First-principles data

Compound, Symmetry, System, Functional, Remark, Result
Ni₂Si, No. 62, Cl interstitial, RPBE, not checked against measurements, "formation energy relative to that of Cl's most stable site (extreme Ni-rich limit, where a native defect costs no energy) 3.39 eV; formation energy relative to that of Cl's most stable site (extreme Si-rich limit, where a native defect costs no energy) 2.01 eV; formation energy relative to that of Cl's most stable site (chemical potentials midway between their two extremes) 2.36 eV"
acetylacetonate adsorbed on Rh(211), -, "1.07 nm² cell, acac: acetylacetonate", optB88-vdW//rev-vdW-DF2, "not checked against measurements; a forced packing, past saturation", "mean formation energy per adsorbate (5.6 per nm², against CH4(g), H2O(g) and H2(g)) 5.53 eV"
Sn adatom on a free-standing 1T-HfSe₂ monolayer containing a single top-layer Se vacancy, -, where it lands from above, r²SCAN+rVV10, this method missed its lab check, height above the sheet's mid-plane 2.44 Å
amorphous Y2O3, -, "reaction Y-O + H2O → Y-OH + H-O of one molecule with one Y-O bond, at one 2.32 Å bond picked for a low transition state, with the attacked Y bonded to 6 O, and the leaving O to 3 Y at angles of 96° and 131° to the bond, before the molecule comes", r²SCAN+rVV10, a learned potential made the glass, Bader charge of the attacked Y 2.19 e; Bader charge of the leaving O -1.45 e
monoclinic ZrO2(010) between TiN(001) electrodes with 5.5 more O per nm², -, N atom (bonded to 1 C at 1.34 Å and 4 Ti at 2.06 to 2.20 Å; bonded to the added C; in the electrode's outer plane) at C on O's site (0.8 Å outside the electrode's outer plane) in a stack, LAK ΔSCF on r²SCAN geometries, atoms' shifts narrowly missed their lab check; one small model of the interface; includes a wider rearrangement of the stack; atoms move off their sites, "core-level N 1s binding energy (from the Fermi level, calibrated to one measured line) 397.46 eV; core-level N 1s binding-energy shift (relative to the mean line inside the electrode without the defect) 0.34 eV"
reaction 2 Co(iPr-dad)2(g) + 9 Al(CH3)3(g) + 49/6 H2(g) → Co2Al9(s) + 76/9 CH3CHCH2(g) + 8 HCN(g) + 77/3 CH4(g), -, "iPr-dad: 1,4-diisopropyl-1,4-diazabutadiene", ωB97M-V with measured sublimation enthalpies and rev-vdW-DF2's formation energy of the solid, this method missed its lab check, reaction enthalpy at 298 K -4.24 eV
two-atom system of uncharged Mg and Cs in free space, -, "lowest electronic state found, head-on collision, by centre-of-mass energy", scalar-relativistic r²SCAN, not checked against measurements, distance of closest approach (at 1 eV) 2.772 Å; distance of closest approach (at 3 eV) 2.293 Å; distance of closest approach (at 10 eV) 1.820 Å; distance of closest approach (at 30 eV) 1.449 Å; distance of closest approach (at 100 eV) 1.063 Å; distance of closest approach (at 300 eV) 0.789 Å
cubic diamond (C), -, "H-vacancy pair (Hᵢ–V_C), in its lowest form at each charge", HSEsol, -, lowest principal value of the elastic dipole (positive if it expands the crystal) (charge 0) 0.8 eV; middle principal value of the elastic dipole (positive if it expands the crystal) (charge 0) 7.4 eV; highest principal value of the elastic dipole (positive if it expands the crystal) (charge 0) 12.2 eV
bare (0001) face of ruthenium, -, "bis(cyclopentadienyl)ruthenium adsorbed on a full inhibitor layer of 3-hexyne (bound by hexyne → C6H9* + ½ H2; 3.2 per nm²), 1.57 nm² cell", transition-state theory on optB88-vdW//r²SCAN+rVV10, not checked against measurements; with estimated vibrations, Arrhenius activation energy of molecular desorption (250 °C) 0.67 eV; log10 of the rate constant of molecular desorption in s⁻¹ (150 °C) 8.3; log10 of the rate constant of molecular desorption in s⁻¹ (250 °C) 9.8; log10 of the rate constant of molecular desorption in s⁻¹ (350 °C) 10.8
amorphous In-Ga-Zn oxide (In:Ga:Zn = 3:1:1), -, "In atom (bonded to 6 O; 3.68 Å from the defect) at interstitial H (charge -1; as a hydroxyl; nearest metals In at 2.4 Å, In at 2.5 Å, In at 2.9 Å, Ga at 2.9 Å and Ga at 3.3 Å)", LAK on r²SCAN geometries, "such values missed their lab check, which had only other elements; a learned potential made the glass; metals trap two of the electrons, and in HSE06 such forms are almost never as stable as charge +1", quadrupole coupling C_Q of ¹¹⁵In -382 MHz
gas-phase ion-pair formation e⁻ + RhCp(cod) → RhCp⁻ + cod⁺ + e⁻, -, "cod: 1,5-cyclooctadiene", r²SCAN-D4//ωB97X-D3(BJ), not checked against measurements; the double hybrid and the other functionals disagree, thermochemical threshold energy at 0 K 11.38 eV
bare Mo(110), -, "bis(tert-butylimido)bis(dimethylamido)molybdenum adsorbed on a full inhibitor layer of aniline (bound by aniline → C6H6N* + ½ H2; 2.6 per nm²), 1.54 nm² cell", optB88-vdW//r²SCAN+rVV10, not checked against measurements, molecular adsorption energy (negative if bound) -1.09 eV
dissociation of an isolated RuO₂I₂ molecule into RuOI₂ and O⁻ upon capture of a free electron, -, -, B2GP-PLYP-D3(BJ)//ωB97X-D3(BJ), not checked against measurements; a ground state's spin is unsure, thermochemical threshold energy at 0 K 3.19 eV
gas-phase dissociative electron attachment e⁻ + BMe2(NHMe) → BMe(NHMe)⁻ + CH3, -, -, B2GP-PLYP-D3(BJ)//ωB97X-D3(BJ), not checked against measurements, thermochemical threshold energy at 0 K 4.28 eV
B-substituted wurtzite GaN (4.17% cation-site substitution), -, "(0001) film at +2% biaxial strain, one quasi-random Ga46B2N48 cell", r2SCAN, not checked against measurements, electromechanical coupling kt² 2.4 %
uncovered Pt(111) substrate, -, "one impact of a neutral 4 eV Xe atom, incident at 45° from the normal, on a line that passes 0.94 Å from Pt at the top and 1.90 Å from Pt at the top, slab at 0 K, at the moment of the greatest force on the projectile", PBEsol on r²SCAN geometries, "not checked against measurements; one trajectory, not a mean", potential energy (relative to the slab at rest and the projectile far away) 0.76 eV
otherwise uncovered silicon (001) surface with 2×1 periodicity, -, "reaction SiH2* → SiH* + H* (decomposition of an adsorbed fragment; the group's H moves to a surface Si atom that is two bonds from its site) bridging the two atoms of one dimer (Ge and Ge), 2.36 nm² cell", RPBE//r²SCAN+rVV10, not checked against measurements; the path was followed in a higher electronic state, reaction energy 0.08 eV
molecular O₂ interstitial defect in low-density a-InGaZnO₄ (5.24 g/cc), -, "at a site beside a void where it rests at charge 0 as a triplet O2 molecule, with O bonded to no metal, and O bonded to no metal", r2SCAN, "a learned potential made the glass; not checked against measurements, and a related check on crystals missed; one site in one model", effective correlation energy U 0.02 eV
"substrate-free Hf₀.₅Zr₀.₅O₂ film with a thickness of 4 cation layers, cut parallel to the (101) plane of the polar Pca21 crystal", -, "polar axis c, Hf and Zr in alternate planes, bare", HSE06 on r²SCAN+rVV10 geometries, not checked against measurements; the k-mesh can miss a band edge, "electron affinity (from the bulk band edge, polarization's positive face) 0.96 eV; electron affinity (from the bulk band edge, polarization's negative face) 1.96 eV"
single nitrogen vacancy near the interface of fully strained Al₀.₂₅Ga₀.₇₅N on (0001)-oriented GaN, -, "1.6 Å into the Al0.25Ga0.75N from interface 2, the N face, (000-1), of GaN against Al0.25Ga0.75N, at a site bonded to 1 Al + 3 Ga", HSE06, one site in one model; this method missed its lab check, transition level above valence band of GaN (+3/+1) 0.44 eV; transition level below conduction band of GaN (+3/+1) 2.77 eV; transition level above valence band of Al0.25Ga0.75N (+3/+1) 0.67 eV; transition level below conduction band of Al0.25Ga0.75N (+3/+1) 3.04 eV; transition level above valence band of GaN (+1/0) 3.12 eV; transition level below conduction band of GaN (+1/0) 0.09 eV
w-AlN, -, substitutional Ba on the Al site, DD-RSH-CAM, this method missed its lab check, transition level above valence band (+2/+1) 1.17 eV; transition level below conduction band (+2/+1) 5.23 eV; transition level above valence band (+1/0) 1.58 eV; transition level below conduction band (+1/0) 4.82 eV; transition level above valence band (0/-1) 2.22 eV; transition level below conduction band (0/-1) 4.17 eV
bare anatase TiO2(101), -, "ordered monolayer of the phosphonic acid C12H27O3P (R-PO(OH)2 → RPO3H* + H*, R = dodecyl, H* on a surface anion), 2.58 molecules per nm², 1 per cell", optB88-vdW on rev-vdW-DF2 geometries, this kind of calculation missed its lab check; such changes were mostly too negative, "change in work function on coating (the step in the vacuum level, with no band bending) -1.36 eV"
gas-phase reaction ZnCl(NSi2H6) → ZnCl + NSi2H6, -, NSi2H6: disilylamido, r²SCAN-D4//PBE0-D3(BJ), not checked against measurements, bond dissociation enthalpy at 298 K 353.9 kJ/mol
pseudomorphic Os on monolayer h-BN, -, -, PBEsol, the same calculation in r2SCAN+rVV10 missed its lab check on wetting, "energy per atom to add monolayer 1 from the unstrained bulk metal (negative if it wets) 2.64 eV; energy per atom to add monolayer 2 from the unstrained bulk metal 0.41 eV; energy per atom to add monolayer 3 from the unstrained bulk metal 0.87 eV; change in surface energy from the first monolayer, against the bulk metal 7.80 J/m²; binding energy per atom of the first monolayer against free atoms (positive if bound) 6.82 eV"
"free-standing Al₂O₃(001) (θ parent phase, C2/m, thickness of 8 cation layers)", -, "indexed on a 11.8 × 2.9 × 5.6 Å cell, bare", one-shot HSE06 on r²SCAN+rVV10 orbitals and geometries, not checked against measurements; the k-mesh can miss a band edge, ionisation energy (mean of both faces) 9.51 eV; electron affinity (mean of both faces) 4.53 eV; calculated band gap (counting any surface states) 5.0 eV
one Zr atom on free-standing pristine monolayer 1T-SnS2, -, -, rev-vdW-DF2 on r²SCAN+rVV10 geometries, not checked against measurements; a trap on the path costs more to leave; assumes that the spin changes freely, barrier to pass through the sheet from where it lands 1.42 eV
gas-phase ion-pair process e⁻ + C₂H₅Br → CH₂Br⁺ + CH₃⁻ + e⁻, -, parent molecule: bromoethane, B2GP-PLYP-D3(BJ)//ωB97X-D3(BJ), not checked against measurements, thermochemical threshold energy at 0 K 12.36 eV
3C-SiC, F-43m, "Mg on C's site, charge +4, Mg relaxed off the site, like an interstitial beside a vacancy, no free-carrier scattering, 1e20 defects/cm³", r²SCAN + T-matrix and Boltzmann transport, this method missed its lab check on dopants that give free carriers; the defect's scattering is probably a little low, mean phonon-defect scattering rate (2 THz) 0.94 ns⁻¹; mean phonon-defect scattering rate (3 THz) 9.7 ns⁻¹; mean phonon-defect scattering rate (4 THz) 230 ns⁻¹; mean phonon-defect scattering rate (6 THz) 86 ns⁻¹; mean phonon-defect scattering rate (8 THz) 170 ns⁻¹; mean phonon-defect scattering rate (12 THz) 180 ns⁻¹
BaCuSn₂, No. 63, "r2SCAN structure, axes c < a < b", r2SCAN, -, mean Fermi velocity 7.01 ×10⁵ m/s
F solute at the Σ3 (112)[11̄0] STGB in fcc Ir, -, "substituting for Ir 3.7 Å from the boundary plane, one solute atom per 0.72 nm²", r2SCAN, this method missed its lab check, segregation energy from a substitutional site in bulk Ir (negative if bound) -0.38 eV
gas-phase dissociative electron attachment e⁻ + Co(CO)(NO)(SMe2) → Co(CO)(SMe2) + NO⁻, -, -, B2GP-PLYP-D3(BJ)//ωB97X-D3(BJ), not checked against measurements; spin-contaminated; an electronic state is unsure, thermochemical threshold energy at 0 K 2.19 eV
polar orthorhombic (space group No. 29) Hf₀.₅Zr₀.₅O₂ with Ge on 3.12% of cation sites and uncompensated V_O on 1.56% of the O sublattice, -, "stress-free, one quasi-random Zr16Hf15GeO63 cell", LDA, not checked against measurements, mean static permittivity (at fixed strain) 24.3; mean optical permittivity 5.40; static permittivity along the long axis a (at fixed strain) 23.3; static permittivity along b (at fixed strain) 25.0; static permittivity along the polar axis c (at fixed strain) 24.5